Computed values

1. Pd5 Te2 [C2/c, no. 15]: DFT (r2SCAN) nearest neighbours (Pd–Te) 2.65 Å